Calculations on Re$_{2}$MoS$_{3}$Se$_{2}$Te (space group No. 8) with rVV10 (remark: doubtful: the cell and its end members may not have kept one structure) yield a ΔH$_{mix}$ relative to Mo$_{3}$S$_{3}$Se$_{2}$Te (Cm) and Re$_{3}$S$_{3}$Se$_{2}$Te (Cm) of -5.754 meV atom⁻¹.